| crystal | symmetry | theory | result |
|---|---|---|---|
| tetragonal Ba-Ca-La-Au compound BaCa2LaAu | P4/mmm, no. 123 | r²SCAN+rVV10 | mean density of states in a window of roughly ±0.2 eV centred on EF 0.999 states/eV per atom |
| triclinic TiCu2BaTe3Se | P1, no. 1 | DFT-r2SCAN | orientationally averaged effective hole mass (harmonic average) 0.443 m₀ |